With DFT-PBEsol, we obtain for SiC3 in P-4m2 (+3% (001) biaxial strain) a total (electronic + ionic) dielectric constant of 8.8.